| Formula | Symmetry | Case | Theory | Average outward breathing displacement of the defect's nearest neighbours [Å] | Largest displacement magnitude among host-lattice atoms [Å] |
|---|---|---|---|---|---|
| Hf2TaIr | P4/mmm | neutral Ta-on-Ir antisite, 32-atom cell | r2SCAN meta-GGA | 0.038 | 0.087 |
| La3Ni8Sn | Cm | neutral Ni vacancy (site 1 of 4), 36-atom cell | r2SCAN meta-GGA | 0.168 | 0.857 |